When polar o-HfO2 with 3.12% of the cations replaced by Ba and 1.56% of the O sites left vacant as compensation ((001) film at +3% biaxial strain, one quasi-random Hf31BaO63 cell) is calculated with HSE06 on r2SCAN+rVV10 geometries (remark: not checked against measurements), the computed Eg (counting any defect levels) is 5.28 eV.
When initially bare amorphous InGaZnO4, after replacing 6.0 O per nm² by 2 F each (1.16 nm² cell) is calculated with r2SCAN+rVV10 (remark: one patch of a glass that a learned potential made), the initial mean Bader charge of surface In later bonded to 1 added F is 1.92 e, the average Bader charge on surface In atoms with 1 added F, after surface modification is 1.97 e, the mean In–O back-bond length before modification, for back bonds that stay intact, surface In bonded to 1 of the added F is 2.120 angstrom and the mean d(In–O) of intact back bonds, post-modification, surface In with 1 added F is 2.096 angstrom.
When AlH(CH3)Cl* ⟶ Al(CH3)Cl* + H* at the Al-terminated (110) facet of γ-phase TiAl is calculated with rev-vdW-DF2 (remark: this method missed its lab check), the energy barrier for the surface reaction from the adsorbed initial state is 0.03 eV and the transition-state energy relative to the gas-phase reactant is -1.76 eV.
When polar o-HfO2 with 12.5% of the cations replaced by Dy and 3.12% of the O sites left vacant as compensation (stress-free, one quasi-random Hf28Dy4O62 cell) is calculated with DFT (LDA), the average clamped static dielectric constant is 22.6, the static dielectric constant along the long a axis at fixed strain is 19.8, the clamped static relative permittivity along b is 23.0 and the static relative permittivity εr along the polar c-axis at constant strain is 25.1.
When the reaction Ru(dmbd)(CO)3 → RuC9H10O3(NH2)* (in which the surface's Si-N bond parts, with what it took from the surface in brackets; Ru(dmbd)(CO)3 = tricarbonyl(2,3-dimethylbutadiene)ruthenium) on amorphous Si3N4 surface with 4.3 NH2 nm⁻² and 4.3 NH nm⁻² (1.16 nm² cell) is calculated with optB88-vdW//r2SCAN+rVV10 (remark: not checked against measurements; its edge-sharing tetrahedra may be unusually reactive; one patch of a glass that a learned potential made; the slab has a lower form), the reaction energy to the adsorbed products, relative to the separated reactants is -0.64 eV.
When Pd5In3 (space group Pbam) (r2SCAN structure, axes c < a < b) is calculated with DFT-PBEsol, the Sharvin conductance per unit area through the (001) plane is 0.498 ×10¹⁵ S/m², the Sharvin conductance per unit area through the (100) plane is 0.450 ×10¹⁵ S/m², the Sharvin conductance per unit area through the (010) plane is 0.447 ×10¹⁵ S/m², the Sharvin conductance per unit area through the (110) plane is 0.435 ×10¹⁵ S/m², the Sharvin conductance per unit area through the (101) plane is 0.475 ×10¹⁵ S/m² and the Sharvin conductance per unit area through the (011) plane is 0.494 ×10¹⁵ S/m².
When the etch step (*O)2SiF2 + HCOOH(g) → (*O)SiF2(OCHO) + *OH (HCOOH breaking the Si-O back bond; once the site has reacted with 1 HF) on OH-functionalized amorphous SiO2 at 4.1 OH/nm² (at the Si that starts bonded to F at 1.57, F at 1.58, O at 1.60 and O at 1.61 Å, whose 1.61 Å bond breaks, 1.45 nm² cell) is calculated with r2SCAN+rVV10 (remark: one patch of a glass that a learned potential made; one site of one small amorphous model; the surface is metastable, as it has a lower form), the Si-O distance at the transition state (a bond that the reaction forms) is 1.67 Å, the O-H distance at the transition state (a bond that the reaction forms) is 1.00 Å, the scissile O–H bond length in the transition structure is 1.62 angstrom and the scissile Si–O bond length in the transition structure is 2.24 angstrom.
When the etch reaction NiCl2(s) + TMEDA(g) → NiCl2(TMEDA)(g) (TMEDA = tetramethylethylenediamine) of bulk crystalline NiCl2 (space group R-3m) is calculated with HSE06-D3(BJ)//r2SCAN+rVV10 (remark: only r2SCAN+rVV10 has a lab check's verdict), the overall ΔE per removed atom is 0.19 eV.
We ran PBE0-D3(BJ)//ωB97X-D3(BJ) on gaseous ReOBr⁺ (quartet, cation of: bromooxorhenium) (remark: the doublet is spin-contaminated, so the true gap may differ much) and found that its doublet–quartet electronic energy gap (ED − EQ) is 0.42 eV.
We ran RPBE on Al on Ru's site in B2 RuAl (space group Pm-3m) (remark: not checked against measurements) and found that its Ω_rel is 3.3 Å^3, its slope of the defect formation energy versus biaxial strain in the (001) plane (tensile positive) is -43 meV/% and its ∂E_form/∂ε for [100] uniaxial loading with free lateral relaxation, tensile strain positive is -14 meV/%.
We ran r2SCAN ΔSCF on a Hf-on-Si substitution in zinc-blende Si0.5Ge0.5 (an ordered alloy, charge 0, atom: Ge with 3 Si at 2.38 to 2.39 Å and 1 Hf at 2.59 Å, 2.6 Å from the defect) (remark: such values missed their lab check; one k-point can split like atoms by about 0.3 eV) and found that its Ge 2p BE shift vs. pristine crystal is -0.48 eV, its initial-state component of the germanium 2p XPS chemical shift, referenced to the defect-free host is -0.41 eV and its final-state relaxation contribution to the Ge 2p BE shift from the perfect-lattice value is -0.07 eV.
We ran ωB97M-V/SMD//B3LYP-D4 on the aqueous cleavage of the Si-As bond of Si(OH)3-AsH2 (a cluster model of arsenic-doped silicon) by OH⁻ (3 further explicit waters, etchant at 1 mol/L, associative path) (remark: this method missed its lab check) and found that its electronic part (gas phase) of the Gibbs activation barrier at 25 °C is 53.6 kJ mol⁻¹, its implicit-solvent correction to the activation free energy at 25 °C is -4.0 kJ mol⁻¹, its zero-point vibrational energy (ZPVE) contribution to the Gibbs energy of activation at 25 °C is -0.7 kJ mol⁻¹, its thermal enthalpy term in the activation free energy at 25 °C is -3.2 kJ mol⁻¹ and its contribution of the entropy of activation to ΔG‡ at 25 °C (−TΔS‡) is 9.2 kJ mol⁻¹.
When interstitial oxygen at the coincidence interface joining the (110) face of tetragonal MoSi2 to the nitrogen-terminated (0001) face of TaN in the WC structure (most stable interstitial site, one solute atom per 0.71 nm², matched at 4:9 surface cells, rotated by 0.1°, TaN strained by 2.8% and 2.5%) is calculated with DFT-r2SCAN (remark: not checked against measurements; an idealized interface, with no sites tried inside the TaN), the segregation energy relative to an interstitial site in bulk MoSi2 (negative = favourable) is -4.29 eV.
When the elementary step BCl3* → BCl2* + Cl* on B-covered Mo(321) with 23.4 preadsorbed B atoms per nm² (1.11 nm² cell) is calculated with r2SCAN+rVV10//rev-vdW-DF2 (remark: the same calculation in rev-vdW-DF2 missed its lab check on clean surfaces' barriers; the layer has a lower arrangement that the search missed; the saddle has no imaginary mode on a rigid slab; the surface itself rearranges; counts from the reactant's rearranged layer), the transition-state energy relative to the gas-phase reactant is -0.99 eV.
When gaseous Te(tBu)⁺ (triplet, cation of: (tert-butyl)tellurium) is calculated with B2GP-PLYP-D3(BJ)//ωB97X-D3(BJ) (remark: the singlet is spin-contaminated, so the true gap is probably about twice this), the E(singlet) − E(triplet) is 0.38 eV.
When a Cu-on-Mo substitution in MoSi2 (molybdenum disilicide) (space group I4/mmm) is calculated with RPBE (remark: not checked against measurements), the formation energy relative to the most stable Cu site in the extreme Mo-rich limit, where a native defect has zero formation energy is 5.15 eV, the formation energy relative to the most stable Cu site in the extreme Si-rich limit, where a native defect has zero formation energy is 0.00 eV and the defect formation energy relative to the lowest-energy Cu site, with chemical potentials halfway between their extremes is 1.14 eV.
When an interstitial Co atom in sinoite (disilicon dinitride oxide) is calculated with r2SCAN with HSE06 band edges (remark: a lower state may be missing; a charge may not be stable; such peaks were too low in GaN), the photoluminescence peak energy for radiative recombination of a valence-band hole with the defect in charge state 0 is 2.42 eV.
We ran PBEsol on r2SCAN+rVV10 geometries on a free-standing (001) film of 4 cation layers cut from polar orthorhombic (Pca21) Hf0.5Zr0.5O2 (polar axis c, Hf and Zr in alternate planes, with 1 × (F⁻ added on the positive face and O replaced by F on the negative face) per 26 Å² cell) (remark: not checked against measurements; rough, as the bare film leaves this phase) and found that its ΔE_rxn per surface charge pair for bare slab + HF → modified slab + H2O is -1.452 eV.
We ran DFT-HSE06 on monoclinic (P21/c) ZrO2 with Zn on 9.38% of the cation sites and compensating vacancies on 4.69% of the O sites (stress-free, one quasi-random Zr29Zn3O61 cell) and found that its average clamped static dielectric constant is 19.2, its smallest principal component of the clamped static dielectric tensor is 16.9, its intermediate principal static dielectric constant at constant strain is 20.1 and its highest principal static relative permittivity at constant strain is 20.5.
We ran optB88-vdW//r2SCAN+rVV10 on the reaction Hf(NMe2)4 → C8H23HfN4* + H* (by C-H scission; Hf(NMe2)4 = tetrakis(dimethylamido)hafnium) at a full inhibitor layer of hexafluoroacetylacetone (enol) (bound by Hhfac → C5HO2F6* + ½ H2; 2.7 per nm²), less one molecule per cell, on bare Cu(111) surface (1.48 nm² cell) (remark: not checked against measurements; a product has no bond to the surface, and might desorb; the inhibitors move aside, over an unknown barrier) and found that its reaction energy to the adsorbed products, relative to the separated reactants is -1.17 eV.
When the reactant complex of the gas-phase oxidative addition Rh(acac) + SiH2Cl2 → Rh(SiH2Cl)(acac)Cl (triplet; acac: acetylacetonate) is calculated with ωB97X-D3(BJ), the scissile Si–Cl bond distance is 2.09 angstrom, the Mayer bond order of the Si–Cl bond broken in the reaction is 1.02, the Rh-Si bond distance (bond that forms during the reaction) is 2.29 angstrom, the Mayer bond order of the Rh–Si bond formed in the reaction is 0.73, the Rh-Cl bond distance (bond that forms during the reaction) is 2.75 angstrom and the Mayer bond order of the Rh–Cl bond formed in the reaction is 0.24.
We ran r2SCAN + T-matrix and Boltzmann transport on an In-on-Al substitution in wurtzite aluminum nitride (space group P63mc) (neutral, 1e20 defects/cm³) (remark: this method missed its lab check) and found that its average inverse relaxation time for phonon-defect scattering at 2 THz (force-constant change ΔK only) is 0.077 ns⁻¹, its average inverse relaxation time for phonon-defect scattering at 3 THz (force-constant change ΔK only) is 0.49 ns⁻¹, its average inverse relaxation time for phonon-defect scattering at 4 THz (force-constant change ΔK only) is 2.1 ns⁻¹, its average inverse relaxation time for phonon-defect scattering at 6 THz (force-constant change ΔK only) is 39 ns⁻¹, its average inverse relaxation time for phonon-defect scattering at 8 THz (force-constant change ΔK only) is 61 ns⁻¹ and its average inverse relaxation time for phonon-defect scattering at 12 THz (force-constant change ΔK only) is 21 ns⁻¹.
We ran DFT-r2SCAN on the Σ9 (771)/(-5-57)[1-10] asymmetric tilt grain boundary in diamond-cubic Ge (remark: a lower structure may exist) and found that its nearest-neighbor Ge-Ge distance is 2.40 angstrom.
When CF(ads) on clean Ru(0001) (coverage 0.99 per nm², intact) is calculated with RPBE, the shortest adsorbate–surface C–Ru distance is 2.03 angstrom.
When an Ir-on-Hf substitution in monoclinic hafnia (net spin 0 μB at charge -5 and 1 μB at charge -6, in a metastable form at charge -5) is calculated with DFT-r2SCAN (remark: the same atoms are lower as another defect; an unsure charge correction; one charge would lose its carrier to a band; this method missed its lab check), the charge-state transition level (-5/-6) referenced to the VBM is 4.79 eV and the charge-state transition level (-5/-6) under the CBM is -0.20 eV.
We ran optB88-vdW//r2SCAN+rVV10 on the reaction O-H* + HfCl4 → O-HfCl3* + HCl at a full inhibitor layer of acetylacetone (enol) (bound by Hacac + OH* → C5H7O2* + H2O; 3.0 per nm²) on hydroxylated m-ZrO2(-111) with 4.5 bridging OH/nm² (1.33 nm² cell) (remark: not checked against measurements; from a constrained structure, not a true saddle) and found that its energy of the transition state with respect to the separated reactants is 0.26 eV, its ΔE‡ (from the adsorbed state) is 0.76 eV and its transition-state energy difference between the inhibited and uninhibited surfaces (inhibited − uninhibited, each at its best site) is 2.37 eV.
When an O atom (bonded to 2 In and 2 Zn at 1.98 to 2.13 Å) in amorphous In-Ga-Zn oxide (In:Ga:Zn = 1:1:2) (defect-free, quenched sample 2) is calculated with DFT-r2SCAN (remark: such values missed their lab check; a learned potential made the glass; the sign means little, as η is near 1), the ¹⁷O QCC (C_Q) is -1.71 MHz and the η (EFG) is 1.
When the SiH2(NH2)⁺ + NH2⁻ channel in the electron-impact ion-pair dissociation of gas-phase SiH2(NH2)2 is calculated with r2SCAN-D4//ωB97X-D3(BJ) (remark: not checked against measurements), the thermochemical threshold Eth(0 K) is 10.56 eV.
We ran r2SCAN on r2SCAN+rVV10 geometries on a C atom (bonded to 2 H, C and Ga; one of 3 alike) of gaseous triethylgallium (GaEt3) (isolated molecule) and found that its Bader effective charge of carbon in the ground state is -0.34 e and its final-state partial charge on C from Bader analysis, including the charge of the core hole is -1.17 e.
When CH3CH2C(a) → CH3CHC(a) + H(a) on the Ir(111) facet is calculated with harmonic transition-state theory on optB88-vdW//rev-vdW-DF2 (remark: the same calculation in rev-vdW-DF2 missed its lab check on barriers), the log10(k1/s⁻¹), forward step, T = 200 °C is 4.5, the log10(k1/s⁻¹), forward step, T = 300 °C is 6.0, the log10(k1/s⁻¹), forward step, T = 400 °C is 7.0 and the log10 of the reverse reaction rate per site in s⁻¹ at unit coverages and 300 °C is 6.5.
When Rh Σ5 (001) twist GB (fcc) with Si (one solute atom per 0.72 nm²) is calculated with RPBE (remark: the same calculation in r2SCAN missed its lab check), the E_seg at the most favorable segregation site, relative to a substitutional site in bulk Rh (negative if bound) is -0.54 eV.
When the gas-phase reaction e + SeO2Cl2 → SeO2Cl⁺ + Cl + 2e with rearrangement of the fragment ion is calculated with ωB97M-V//ωB97X-D3(BJ) (remark: not checked against measurements), the thermochemical threshold Eth(0 K) is 11.56 eV.